Calculations on LuAl4C3N [#156] with DFT-r2SCAN yield a volume of 11.7 Å³ per atom.